Calculations on the reaction Ru(tmm)(CO)3 → C7H5O3Ru* + H* (by C-H scission; Ru(tmm)(CO)3 = tricarbonyl(trimethylenemethane)ruthenium) at a full inhibitor layer of butylphosphonic acid (bound by BuPO3H2 → PC4H10O3* + ½ H2; 5.4 per nm²), less one molecule per cell, on clean W(110) surface (10 Pa gas pressure, 1.48 nm² cell) with transition-state theory on r²SCAN+rVV10 (remark: not checked against measurements; an unconfirmed saddle; the reference layer relaxed to a lower form; with estimated vibrations) yield an Arrhenius parameter Ea for the rate constant from the adsorbed state at 250 °C of 1.54 eV, a log10 of the prefactor of the reaction from the adsorbed state in s⁻¹ at 250 °C of 10.3, a log k (base 10, k in s⁻¹) for the surface reaction from the adsorbed state at 250 °C of -4.5, a log10 of the reverse rate constant in s⁻¹ at 250 °C of 10.9 and a log10 of the reaction probability per impingement at T = 250 °C of -18.6. Calculations on the reaction O-H* + Ru(tmm)(CO)3 → O-Ru(CO)3(tmm·H)* (Ru(tmm)(CO)3 = tricarbonyl(trimethylenemethane)ruthenium) at a full inhibitor layer of butanethiol (bound by BuSH + OH* → C4H9S* + H2O; 3.0 per nm²), less one molecule per cell, on hydroxylated m-ZrO₂(-111) surface (4.5 bridging OH/nm²) (10 Pa gas pressure, 1.33 nm² cell) with transition-state theory on rev-vdW-DF2//r²SCAN+rVV10 (remark: not checked against measurements; an unconfirmed saddle; other bonds change too; the product can fall back, so it assumes a further step that takes 1 s; with estimated vibrations) yield a log₁₀ of the net reaction rate per surface site (s⁻¹) at 150 °C, side reactions ignored of -13.0, a log₁₀ of the net reaction rate per surface site (s⁻¹) at 250 °C, side reactions ignored of -13.1 and a log₁₀ of the net reaction rate per surface site (s⁻¹) at 350 °C, side reactions ignored of -13.2. Calculations on an O atom (bonded to 1 In, 1 Ga and 1 Zn; 2.78 Å from the defect) at an O vacancy holding one H (charge -1; as H on metal; the missing O was bonded to 2 In and 1 Ga; nearest metals Ga at 1.9 Å, In at 2.0 Å, In at 3.1 Å, Zn at 3.1 Å and In at 3.8 Å) in low-density amorphous InGaZnO₄ (4.75 g/cm³) with r2SCAN meta-GGA (remark: not checked against measurements; a learned potential made the glass; it may ionize in a larger cell; metals trap two of the electrons, and in HSE06 such forms are almost never as stable as charge +1; without the cell's charged background, about 0.2 eV higher per unit of positive charge; with the core hole its sign may differ) yield an O 1s XPS binding energy shift (initial-state approximation) referenced to the mean of all O sites in the defect-free film of 0.25 eV and an initial-state chemical shift of the O 1s XPS binding energy from the same atom's defect-free value of 0.18 eV. With HSE06 on r²SCAN geometries, we obtain for a Ga atom (bonded to 5 O; 3.96 Å from the defect) at an O vacancy holding two H (charge +2; as one H on metal and a hydroxyl; the missing O was bonded to 3 In; nearest metals In at 1.8 Å, In at 2.5 Å, In at 2.7 Å, Zn at 3.3 Å and In at 3.5 Å) in amorphous oxide with a metal composition of In:Ga:Zn = 3:1:1 (remark: such values missed their lab check; a learned potential made the glass) a ⁷¹Ga quadrupolar coupling constant C_Q of 12.9 MHz. With r²SCAN+rVV10//rev-vdW-DF2, we obtain for Co(NO) adsorbed on Si-terminated CoSi2(111) (remark: the same calculation in rev-vdW-DF2 missed its lab check) a reaction energy to form it from solid cobalt and gaseous NH₃, H₂O and H₂ of 1.59 eV. With RPBE ΔSCF on r²SCAN+rVV10 geometries, we obtain for a B atom (bonded to 3 F, and to Si of the surface) of intact adsorbed BF3 on clean C54-TiSi₂(001) (areal coverage of 0.64 per square nanometer) (remark: not checked against measurements; the thin slab distorts; the surface is metastable, as it has a lower form) a work-function-corrected B 1s binding energy shift vs. B with 3 bonded F neighbours in BF₃ vapour (Φ of the adsorbate-free surface added) of -6.46 eV. Calculations on B trapped at a vacancy of Si in NiSi (Pnma) (B next to 6 Ni and 2 Si, including the vacancy's formation, B taken from α-rhombohedral B, removed Si referred to the pure element) with PBEsol on rescaled r²SCAN geometries (remark: not checked against measurements) yield a solution energy E_sol excluding zero-point energy of 1.54 eV. With r2SCAN meta-GGA, we obtain for a regular silicon-silicon bond near the interface of SiO₂ with (001) silicon (structural model 2) (1.9 Å deep in the Si from interface 1, site with 2 O and 2 Si bonds) (remark: one site in one model; shallow levels aren't counted) a most stable charge state over the full Si bandgap of 0.00 e.